Computed values

Formula & Case & Method & Remark & net Bader charge of the germanium atom in the ground state [e] & net Bader charge of the core-ionized germanium atom, core-hole charge included [e] \\
\hline
bare Ge(100) in the p(2×2) buckled-dimer reconstruction & surface Ge atom (bonded to 3 Ge, and to C of the adsorbate; 0.5 Å below the adsorbate-free surface's top heavy atom) beside intact adsorbed Pt(MeCp)Me3, coverage 0.78 per nm² & r²SCAN on r²SCAN+rVV10 geometries & partly dissociated, with a bond stretched by over 18%; at best metastable, as a reacted form is lower & 0.33 & 0.03 \\